Computed values

C54 TiSi₂(001)/TiSi₂(001) interface with 3.4 C atoms/nm², bottom layer first, close-packed atomic rows parallel, lattice parameters ordered a < b < c by r²SCAN (remark: an idealized interface) => q_Bader(C), interlayer average -2.68 e, minimum C-Si distance 1.85 angstrom, minimum C-Ti distance 2.44 angstrom
fcc rhodium (111) junction containing 12.4 carbon atoms per square nanometre at the interface, bottom layer first, close-packed rows kept parallel, leads in twinned orientation by r²SCAN (remark: an idealized interface; a lower structure may exist) => q_Bader(C), interlayer average -0.59 e, minimum C-Rh distance 1.97 angstrom
the CsCl-type RuAl(110) / 7.9 C atoms per nm² / CsCl-type RuAl(110) junction, listed from the bottom up, close-packed rows parallel by r²SCAN (remark: an idealized interface; a lower structure may exist) => q_Bader(C), interlayer average -0.77 e, minimum C-Al distance 2.08 angstrom, minimum C-Ru distance 2.03 angstrom
the hcp Ru(0001) / 12.3 C atoms per nm² / hcp Ru(0001) junction, listed from the bottom up, close-packed rows parallel by r²SCAN (remark: an idealized interface) => q_Bader(C), interlayer average -0.77 e, minimum C-Ru distance 2.06 angstrom
Mo-Mo contact between bcc (110) faces with interfacial C at 12.5 at/nm², written bottom/top, parallel close-packed rows by r²SCAN (remark: an idealized interface; a lower structure may exist) => q_Bader(C), interlayer average -1.48 e, minimum C-Mo distance 2.02 angstrom
Si-terminated fluorite CoSi₂(111)/C/Si-terminated fluorite CoSi₂(111) junction with 11.4 C atoms/nm², lower layer first, close-packed directions parallel, aligned electrodes by r²SCAN (remark: an idealized interface; a lower structure may exist) => q_Bader(C), interlayer average -0.99 e, minimum C-Si distance 1.81 angstrom, minimum C-Co distance 2.10 angstrom